DFT results

According to rev-vdW-DF2, the band of the bend of OH bonded to Si (mixed with the Si-O stretch of OH bonded to Si; motion of the slab's own bonds; the lower in wavenumber of 2 such; one mode per cell) at the reacting site before the step O-SiMe3* + BCl3 → O-BCl2* + SiMe3Cl (earlier: SiMe3(NMe2) binds at O-H and loses NMe2 as HNMe2) on α-cristobalite SiO2(101) with 4.9 single silanols per nm² (1.6 nm² cell) (remark: such values missed their lab check in r2SCAN+rVV10) has a harmonic wavenumber of 866 cm-1.